According to DFT (PBEsol), Hf2Ta3Rh [R-3m] has a lowest q = 0 optical phonon frequency ν$_{opt}$ (minus sign if imaginary) of 79.94 cm^-1, a phonon-limited basal-plane resistivity at 300 K of 27.43 μΩ·cm, a ρ$_c$ (phonon-limited, 300 K) of 16.84 μΩ·cm, an electron-phonon coupling strength λ of 0.222 and an electron mean free path λ (300 K) of 9.914 nm. At the vdW-DF-C09 level, Pt5Ag [P4/mmm] shows a lowest q = 0 optical phonon frequency ν$_{opt}$ (minus sign if imaginary) of 48.46 cm^-1. At the DFT (PBEsol) level, NiAgZn$_5$ [P4/mmm, no. 123] shows a lowest q = 0 optical phonon frequency ν$_{opt}$ (minus sign if imaginary) of 66.87 cm^-1. At the HSE06 hybrid DFT level, BaAu$_2$In [R$\bar{3}$m, no. 166] shows a lowest q = 0 optical phonon frequency ν$_{opt}$ (minus sign if imaginary) of 48.26 cm^-1. According to r2SCAN meta-GGA, CaAu$_4$Sb$_2$ [R$\bar{3}$m, no. 166] has a lowest q = 0 optical phonon frequency ν$_{opt}$ (minus sign if imaginary) of -47.77 cm^-1. According to HSE06 hybrid DFT, Nb3W2V [P4/mmm] has a lowest q = 0 optical phonon frequency ν$_{opt}$ (minus sign if imaginary) of 46.47 cm^-1. According to HSE06 hybrid DFT, α′-Ag3In [Pm-3m] (+3.6% shear strain between [110] and [001]) has a lowest q = 0 optical phonon frequency ν$_{opt}$ (minus sign if imaginary) of 89.18 cm^-1. At the HSE06 hybrid DFT level, Y2N [I41/amd] shows a lowest q = 0 optical phonon frequency ν$_{opt}$ (minus sign if imaginary) of 130.1 cm^-1. At the rigid-ion Morse (force field) level, strontium zincate [Pnma, no. 62] shows a lowest q = 0 optical phonon frequency ν$_{opt}$ (minus sign if imaginary) of 32.52 cm^-1. According to DFT (PBEsol), Ti$_6$CuSn$_2$ [P$\bar{6}$2m, no. 189] has a lowest q = 0 optical phonon frequency ν$_{opt}$ (minus sign if imaginary) of 101.6 cm^-1, a phonon-limited basal-plane resistivity at 300 K of 241.5 μΩ·cm, a ρ$_c$ (phonon-limited, 300 K) of 35.12 μΩ·cm, an electron-phonon coupling strength λ of 0.616 and an electron mean free path λ (300 K) of 1.800 nm. According to rVV10, CoPtSe$_4$ [P2/m, no. 10] (+1.5% [010] uniaxial strain) has a lowest q = 0 optical phonon frequency ν$_{opt}$ (minus sign if imaginary) of 105.2 cm^-1. According to SevenNet-0 (machine-learned potential), CsLiPdF6 [P312] has a lowest q = 0 optical phonon frequency ν$_{opt}$ (minus sign if imaginary) of 49.84 cm^-1.